spinel ZFO (Fd-3m)
functional: PW91
remark: not the ground state; doubtful: it includes the strain energy of another functional's geometry
formation energy per atom: -1.4 eV per atom
experimental value: formation enthalpy = -1171.9 kJ/mol (franklinite, 298 K)

monoclinic molybdenum diselenide (P2₁/m), atomically thin sheet, 1 layer
functional: PBE+D3(BJ)
formation energy per atom: -0.5 eV per atom